We ran r2SCAN on HSE06 geometries on the complex formed by titanium incorporated on the hafnium sublattice and the oxygen self-interstitial in ferroelectric orthorhombic HfO<sub>2</sub> (charge -1, spin 1/2, about C1 symmetry, nucleus: O with 1 O at 2.02 Å and 3 Hf at 2.06 to 2.35 Å, part of the defect and with the most spin) (remark: this charge is never the stable one; the electron may be partly the host's own; in a test radical the isotropic part was over 25% off the all-electron value) and found that its Fermi contact hyperfine coupling a<sub>iso</sub> of ¹⁷O is -86.6 MHz and its anisotropic ¹⁷O hyperfine coupling constant b (A∥ = a + 2b) is -84.0 MHz.